Q: What does r²SCAN+rVV10 give for tetragonal NpOCl3 (space group P42/mnm, tetragonal)?
A: The EFG Vzz (O) is 4.23 ×10²¹ V/m², the electric field gradient asymmetry η at the oxygen nucleus is 0.05, the abs(CQ) for O is 2.62 MHz and the maximum oxygen nuclear quadrupole resonance (NQR) frequency is 0.785 MHz.

Task: estimate the r²SCAN+U result for orthorhombic sodium strontium tungsten fluoride (Na2SrWF8) (space group Pmmm, orthorhombic).
Answer: hole effective density of states (Nv) at 300 K 1.9e+20 per cm³, energy offset ΔE to the next same-spin valence band 0.20 eV and ΔE to VB top of opposite spin 1.38 eV

Q: What does r²SCAN give for Ru2Sb3Te (space group Pm)?
A: The average Bader volume per Ru atom is 18.3 Å³, the average Bader volume per Sb atom is 23.5 Å³ and the average Bader volume per Te atom is 25.2 Å³.

Q: What does r²SCAN give for monoclinic yttrium tantalum aluminum carbide (Y4Ta2Al3C3) (space group C2/c, monoclinic)?
A: The Bader partial charge averaged over Y sites is 1.64 e, the Bader partial charge averaged over Ta sites is 1.25 e, the Bader partial charge averaged over Al sites is -0.95 e and the Bader partial charge averaged over C sites is -2.07 e.

Q: What does r²SCAN give for cubic SmH2?
A: The elastic modulus c11 is 124 GPa, the elastic modulus c12 is 58.0 GPa and the elastic modulus c44 is 66.5 GPa.

Q: What does r²SCAN+rVV10 give for monoclinic Ag2CdSiTe3S (space group Cm, monoclinic)?
A: The Bader partial charge averaged over Ag sites is 0.22 e, the Bader partial charge averaged over Cd sites is 0.69 e, the Bader partial charge averaged over Si sites is 1.37 e, the Bader partial charge averaged over Te sites is -0.46 e and the Bader partial charge averaged over S sites is -1.11 e.

Q: What does r²SCAN+rVV10 give for Rb3Y2PuTe6 (space group C2/m)?
A: The Bader partial charge averaged over Rb sites is 0.78 e, the Bader partial charge averaged over Y sites is 1.89 e, the Bader partial charge averaged over Pu sites is 1.63 e and the Bader partial charge averaged over Te sites is -1.29 e.

Task: estimate the r²SCAN+rVV10 shifted to the HSE06 gap result for trigonal Cs3PbGe2Br9 (space group P-3m1, trigonal).
Answer: calculated excess of the optical onset over the energy gap 0.04 eV, direct absorption onset at α = 10 μm⁻¹ 2.23 eV, absorption coefficient at 589 nm from direct transitions 8.2 per μm and ideal solar conversion efficiency of a 0.5 micron thick PV cell without phonon-assisted absorption 31.4 %